VSbO2Cl [P21/m, no. 11] was studied in r2SCAN+U, where its sizes of spin moments (with spin-orbit coupling, V) equals 2.20 μB. Within r2SCAN, TiZrSb [Pnma, no. 62] is found to have a sizes of spin moments (with spin-orbit coupling, Ti) of 0.66 μB.